{"compound": "triclinic Sb2O8STe", "space_group": "P-1", "method": "G₀W₀@r2SCAN, before the exciton", "calculated band gap by G0W0, before the exciton [eV]": 5.55}
{"compound": "monoclinic GaCdMgLiO4", "space_group": "P2/m", "method": "G₀W₀@r2SCAN, before the exciton", "calculated band gap by G0W0, before the exciton [eV]": 4.50}
{"compound": "orthorhombic perovskite ScYO3", "method": "G₀W₀@r2SCAN, before the exciton", "calculated band gap by G0W0, before the exciton [eV]": 7.12}
{"compound": "ScIn5GaAl5TeS17", "space_group": "P1", "method": "G₀W₀@r2SCAN, before the exciton", "calculated band gap by G0W0, before the exciton [eV]": 3.56}
{"compound": "monoclinic PdSe2O5", "space_group": "C2/c", "method": "G₀W₀@r2SCAN, before the exciton", "calculated band gap by G0W0, before the exciton [eV]": 2.97}
{"compound": "ilmenite-type ZnSiO3", "method": "G₀W₀@r2SCAN, before the exciton", "calculated band gap by G0W0, before the exciton [eV]": 6.90}
{"compound": "tetragonal InPS4", "space_group": "I-4", "method": "G₀W₀@r2SCAN, before the exciton", "calculated band gap by G0W0, before the exciton [eV]": 3.90}
{"compound": "orthorhombic Ge2ON2", "space_group": "Cmc21", "method": "G₀W₀@r2SCAN, before the exciton", "calculated band gap by G0W0, before the exciton [eV]": 5.07}
{"compound": "RbPb2I4Br", "space_group": "I4/mcm", "method": "G₀W₀@r2SCAN, before the exciton", "calculated band gap by G0W0, before the exciton [eV]": 3.72}
{"compound": "hexagonal Ga5O6N", "space_group": "P63mc", "method": "G₀W₀@r2SCAN, before the exciton", "calculated band gap by G0W0, before the exciton [eV]": 4.60}
{"compound": "triclinic ZrTmKSe4", "space_group": "P-1", "method": "G₀W₀@r2SCAN, before the exciton", "remark": "4f levels left out", "calculated band gap by G0W0, before the exciton [eV]": 2.55}
{"compound": "monoclinic Al3BaLiN4", "space_group": "Cm", "method": "G₀W₀@r2SCAN, before the exciton", "calculated band gap by G0W0, before the exciton [eV]": 3.61}
{"compound": "Ca3PbS4", "space_group": "Cmmm", "method": "G₀W₀@r2SCAN, before the exciton", "calculated band gap by G0W0, before the exciton [eV]": 3.84}
{"compound": "Mg9HgAl4Se16", "space_group": "C2", "method": "G₀W₀@r2SCAN, before the exciton", "calculated band gap by G0W0, before the exciton [eV]": 3.45}
{"compound": "tetragonal zircon VBiO4", "space_group": "I41/amd", "method": "G₀W₀@r2SCAN, before the exciton", "calculated band gap by G0W0, before the exciton [eV]": 4.15}
{"compound": "orthorhombic HfSrO3", "space_group": "Pnma", "method": "G₀W₀@r2SCAN, before the exciton", "calculated band gap by G0W0, before the exciton [eV]": 6.55}
{"compound": "rhombohedral SnHfO3", "space_group": "R-3", "method": "G₀W₀@r2SCAN, before the exciton", "calculated band gap by G0W0, before the exciton [eV]": 4.11}
{"compound": "inverse spinel SnCd2O4", "space_group": "Imma", "method": "G₀W₀@r2SCAN, before the exciton", "calculated band gap by G0W0, before the exciton [eV]": 2.04}
{"compound": "monoclinic Y2La4O9", "space_group": "C2/m", "method": "G₀W₀@r2SCAN, before the exciton", "calculated band gap by G0W0, before the exciton [eV]": 5.70}
{"compound": "monoclinic C2H6ON2", "space_group": "P21/c", "method": "G₀W₀@r2SCAN, before the exciton", "calculated band gap by G0W0, before the exciton [eV]": 8.27}
{"compound": "Sr4YBi2AlO12", "space_group": "P-1", "method": "G₀W₀@r2SCAN, before the exciton", "calculated band gap by G0W0, before the exciton [eV]": 3.52}
{"compound": "hexagonal CaLi2OS", "space_group": "P63/mmc", "method": "G₀W₀@r2SCAN, before the exciton", "calculated band gap by G0W0, before the exciton [eV]": 5.95}